The (100) surface of TiSnO4 in Pmn21 (7.7 Å film) was studied in MACE-MPA-0 (machine-learned potential), where its surface energy equals 1.5 J m-2.
The (100) facet of FeCoNi in Imm2 (5.0 Å thick film) was studied in EAM (force field), where its surface energy equals 2.0 J m-2.
The (11-20) surface of CdZnTe2 in P3m1 (8.8 Å film) was studied in r²SCAN, where its surface energy equals 0.2 J m-2.
Within PET-OMAD-S (machine-learned potential), the (11-20) surface of TiAl in P-6m2 (5.7 Å film) is found to have a surface energy of 1.7 J m-2.
The (100) facet of PtNiSi2 in Pmn2_1 (3.5 Å thick film) was studied in PBE, where its surface energy equals 1.5 J m-2.
The (100) facet of LiSiNO in Pca2_1 (13.1 Å thick film) was studied in CHGNet 0.3.0 (machine-learned potential), where its surface energy equals 1.2 J m-2.
Within PBEsol, the (11-20) facet of K4HgP2 in R-3m (14.0 Å thick film) is found to have a surface energy of 0.3 J m-2.
Within PBEsol+D3(BJ), the (11-20) facet of AgBiPI in R3m (8.1 Å thick film) (remark: doubtful: it includes the strain energy of another functional's geometry) is found to have a surface energy of 0.7 J m-2.
Within PBE, the (11-20) facet of GaBNP in R3m (8.0 Å thick film) is found to have a surface energy of 1.2 J m-2.
The (110) facet of Cs2NiO2 in I4/mmm (9.2 Å thick film) was studied in MACE-MPA-0 (machine-learned potential), where its surface energy equals 0.1 J m-2.
The (010) facet of Cd3ZnS2Se2 in Cm (4.2 Å thick film) was studied in PBE, where its surface energy equals 0.2 J m-2.
Within r²SCAN, the (001) facet of silver perrhenate in I4_1/a (8.5 Å thick film) is found to have a surface energy of 0.3 J m-2.
The (110) facet of zinc-blende aluminum antimonide (13.1 Å thick film) was studied in r²SCAN, where its surface energy equals 0.7 J m-2.
The (10-10) facet of InScO3 in P6_3/mmc (6.0 Å thick film) was studied in LDA (remark: doubtful: it includes the strain energy of another functional's geometry), where its surface energy equals 1.3 J m-2.
The (110) facet of Ti2SnN3Br in P4/mmm (4.3 Å thick film) was studied in PBE (remark: doubtful: it includes the strain energy of another functional's geometry), where its surface energy equals -0.3 J m-2.
The (10-10) facet of hexagonal cadmium sulfide (7.2 Å thick film) was studied in PBE (remark: doubtful: it includes the strain energy of another functional's geometry), where its surface energy equals 0.3 J m-2.